Computed values

HSE06 on r²SCAN geometries gives a Ga atom (bonded to 4 O; 3.88 Å from the defect) at interstitial H (charge -1; as H on metal; nearest metals Ga at 1.6 Å, In at 2.3 Å, In at 2.9 Å, In at 3.5 Å and In at 3.6 Å) in amorphous oxide of In and Ga in the atomic ratio 2:1 (remark: such values missed their lab check; a learned potential made the glass; usually not the lowest form at this charge; includes a lasting rearrangement of the glass; the sign means little, as η is near 1) a quadrupole interaction constant C_Q of the ⁷¹Ga nucleus of -34.4 MHz. HSE06 ΔSCF on r²SCAN+rVV10 geometries predicts that a C atom (in C2H6N; bonded to 3 H and N; C-N 1.44 Å) of reacted Zr(NMe2)4 (split into C6H18N3Zr (on O and Zr) and C2H6N (on Zr)) on clean m-ZrO2(-111) (adsorbed at a surface density of 0.75 × 10¹⁴ per cm²) (remark: not checked against measurements; other products may be lower) has a C 1s chemical shift relative to C bonded to 3 H and N in gaseous tetrakis(dimethylamido)zirconium, averaged over 8 such atoms of -0.84 eV.